- tetragonal Mg6LaSc (P4/mmm): LDA+SOC mean density of states in a window of roughly ±0.2 eV centred on EF 0.606 states/eV per atom
- hexagonal CaNi3Al2 (P6/mmm), at 8 gigapascals: DFT (LDA) (remark: doubtful) mean density of states in a window of roughly ±0.2 eV centred on EF 0.372 states/eV per atom
- GaZn2Ge (R3m), on the lattice of GaAl2Ge: r2SCAN+SOC mean density of states in a window of roughly ±0.2 eV centred on EF 0.383 states/eV per atom, mean Fermi velocity ⟨vF⟩ 10.94 10⁵ m/s
- CaLaAgCu (F-43m): DFT-r2SCAN mean density of states in a window of roughly ±0.2 eV centred on EF 0.725 states/eV per atom, mean Fermi velocity ⟨vF⟩ 4.461 10⁵ m/s, polarization-averaged intraband plasma energy 4.399 eV, ρ × λ (directional average) 12.92 10⁻¹⁶ Ω m²
- monoclinic NbCdI4 (C2/m): rVV10 mean density of states in a window of roughly ±0.2 eV centred on EF 0.745 states/eV per atom
- tetragonal LaRhP (I41md), -0.8% strain applied along the [110] axis: DFT-HSE06 mean density of states in a window of roughly ±0.2 eV centred on EF 0.393 states/eV per atom, E(ε) − E(0) 0.467 meV per atom, σ_uniaxial (tensile > 0) -0.997 GPa
- tetragonal As2O2Se (I4/mmm): DFT-PBEsol mean density of states in a window of roughly ±0.2 eV centred on EF 0.061 states/eV per atom
- NiCuTe (P4/nmm): DFT-PBEsol mean density of states in a window of roughly ±0.2 eV centred on EF 0.492 states/eV per atom, modulus of rigidity (Hill average) 38.52 GPa, E_VRH 103.9 GPa, elastic modulus C11 171.0 GPa, elastic modulus C12 65.99 GPa, elastic modulus C13 92.66 GPa
- orthorhombic BiInSb2Se6 (Imm2): MS-B86bl (remark: doubtful) mean density of states in a window of roughly ±0.2 eV centred on EF 0.420 states/eV per atom
- BaZn2Ni (R3m): DFT-r2SCAN mean density of states in a window of roughly ±0.2 eV centred on EF 0.630 states/eV per atom, mean Fermi velocity ⟨vF⟩ 4.677 10⁵ m/s, polarization-averaged intraband plasma energy 4.665 eV, bare in-plane plasma frequency ωp,ab 5.262 eV, bare c-axis plasma frequency ωp,c 3.150 eV, ρ × λ (directional average) 13.55 10⁻¹⁶ Ω m²
- ReTe2 (P63/mmc): DFT-r2SCAN mean density of states in a window of roughly ±0.2 eV centred on EF 0.696 states/eV per atom
- MgRh2ZnGa2 (P-3m1): DFT (LDA) mean density of states in a window of roughly ±0.2 eV centred on EF 0.381 states/eV per atom